First-principles data

Task: estimate the HSE result for the arsenic–magnesium complex (As_N–Mg_Ga) in wurtzite gallium nitride in P63mc, No. 186 (remark: As_N–Mg_Ga can rearrange into a lower defect).
Answer: binding energy for Fermi level in the middle of the gap (positive = bound) -0.17 eV, binding energy for Fermi level at the conduction band minimum (positive = bound) -0.17 eV and binding energy for neutral pair from neutral constituents (positive = bound) 1.01 eV

Q: What does PBE0 give for the sulfur–tungsten complex (S_O–W_Hf) in monoclinic hafnium oxide (remark: some electrons of S_O–W_Hf(-3) may be the host's own; some electrons of W_Hf(-3) may be the host's own; a level of S_O–W_Hf may be missing)?
A: The binding energy for S_O^0 + W_Hf^3- ⇌ (S_O–W_Hf)^3- (positive = bound) is 1.40 eV.

Task: estimate the HSE result for the magnesium–silicon complex (Mg_Zr–Si_Zr) in m-zirconia (remark: some electrons of Mg_Zr–Si_Zr(-3) may be the host's own).
Answer: binding energy for Mg_Zr^2- + Si_Zr^- ⇌ (Mg_Zr–Si_Zr)^3- (positive = bound) 0.26 eV

Q: What does r²SCAN give for Cl on C's site next to Sc on Si's site in 4H-SiC in P63mc?
A: The binding energy for Cl_C^3+ + Sc_Si^- ⇌ (Cl_C–Sc_Si)^2+ (positive = bound) is 2.25 eV, the binding energy for Cl_C^2+ + Sc_Si^- ⇌ (Cl_C–Sc_Si)^+ (positive = bound) is 1.83 eV, the binding energy for Cl_C^+ + Sc_Si^- ⇌ (Cl_C–Sc_Si)^0 (positive = bound) is 1.36 eV, the binding energy for Cl_C^0 + Sc_Si^- ⇌ (Cl_C–Sc_Si)^- (positive = bound) is 0.93 eV and the binding energy for Cl_C^- + Sc_Si^- ⇌ (Cl_C–Sc_Si)^2- (positive = bound) is 0.71 eV.

Q: What does HSE give for the silver–arsenic complex (Ag_Cd–As_Te) in zinc blende cadmium telluride in F-43m, No. 216?
A: The binding energy for Fermi level in the middle of the gap (positive = bound) is -0.33 eV and the binding energy for Fermi level at the conduction band minimum (positive = bound) is -0.56 eV.

Q: What does PBE0 give for the beryllium–gallium complex (Be_Ga–Ga_i) in β-gallium oxide (remark: Be_Ga–Ga_i(+2) has rearranged away from the named sites)?
A: The binding energy for Be_Ga^- + Ga_i^3+ ⇌ (Be_Ga–Ga_i)^2+ (positive = bound) is 3.07 eV.

Q: What does HSE give for the gallium–magnesium complex (Ga_Si–Mg_Si) in quartz (silica) in P3221, No. 154?
A: The binding energy for Ga_Si^- + Mg_Si^- ⇌ (Ga_Si–Mg_Si)^2- (positive = bound) is -0.19 eV.

Q: What does HSE give for Al on Zr's site next to a vacancy of O in HfZrO4 in Pc (an ordered alloy)?
A: The binding energy for Fermi level in the middle of the gap (positive = bound) is 1.15 eV, the binding energy for Fermi level at the conduction band minimum (positive = bound) is -0.42 eV and the binding energy for neutral pair from neutral constituents (positive = bound) is 3.61 eV.

Task: estimate the PBE0 result for the hafnium–nitrogen complex (Hf_Ge–N_O) in α-quartz germanium dioxide in P3121, No. 152.
Answer: binding energy for Hf_Ge^0 + N_O^+ ⇌ (Hf_Ge–N_O)^+ (positive = bound) 0.24 eV, binding energy for Hf_Ge^0 + N_O^0 ⇌ (Hf_Ge–N_O)^0 (positive = bound) -0.52 eV and binding energy for Hf_Ge^0 + N_O^- ⇌ (Hf_Ge–N_O)^- (positive = bound) -0.62 eV

Task: estimate the HSE result for the beryllium–vacancy complex (Be_Al–Vac_N) in w-aluminum nitride.
Answer: binding energy for Fermi level at the valence band maximum (positive = bound) 2.03 eV, binding energy for Fermi level in the middle of the gap (positive = bound) 1.46 eV, binding energy for Fermi level at the conduction band minimum (positive = bound) -0.43 eV and binding energy for neutral pair from neutral constituents (positive = bound) 4.69 eV

Task: estimate the PBE0 result for the aluminum–nitrogen complex (Al_Ga–N_O) in IGZO (InGaZnO4) in P2/m, No. 10 (ordered alloy).
Answer: binding energy for Al_Ga^0 + N_O^0 ⇌ (Al_Ga–N_O)^0 (positive = bound) -0.14 eV and binding energy for Al_Ga^0 + N_O^- ⇌ (Al_Ga–N_O)^- (positive = bound) -0.27 eV

Task: estimate the HSE result for the carbon–carbon complex (C_Al–C_Al) in alpha-alumina (remark: the host may rearrange around C_Al–C_Al(0); C_Al–C_Al(0) may not be converged).
Answer: binding energy for C_Al^0 + C_Al^0 ⇌ (C_Al–C_Al)^0 (positive = bound) 5.34 eV